First-principles data

Na5H4F in R-3m | hybrid DFT (HSE06) | formation energy -0.74 eV/atom
ordered Zr1.5Ti0.5Pd in Amm2 | DFT (PBEsol) | formation energy -0.46 eV/atom
VHfCN in I-4m2 | MACE-MPA-0 (machine-learned potential) | formation energy -1.02 eV/atom
InGa4PAs4 in R3m | PET-OMat-S (machine-learned potential) | formation energy -0.30 eV/atom
MnFe2Si in Fm-3m | hybrid DFT (HSE06) (remark: doubtful) | formation energy 0.17 eV/atom
Sr2Ag2AsPO8 in Amm2 | AM05 (remark: doubtful: it includes the strain energy of another functional's geometry) | formation energy -1.82 eV/atom
ordered Ca2AuAs0.5P0.5 in P2/m | PET-MAD-S 1.6+D3(BJ) (machine-learned potential) | formation energy -1.03 eV/atom
CuAlO2 in Pna21 | PBEsol+D3(BJ) | formation energy -1.96 eV/atom